Simulation summary

InAl3P4 (P-43m), interstitial O, an ordered alloy by r2SCAN → QTAIM charge of the O atom with the defect in the 0 charge state -1.66 e, QTAIM charge of the O atom with the defect in the -2 charge state -1.73 e